First-principles data

r²SCAN run on Hf in hcp Ru at the symmetric tilt grain boundary with boundary plane (112̄2) and rotation axis [11̄00], segregation site: most open Ru, boundary area per solute atom = 0.95 nm² (remark: this method missed its lab check) finished: solute binding energy relative to a substitutional site in bulk Ru, negative if bound = -0.54 eV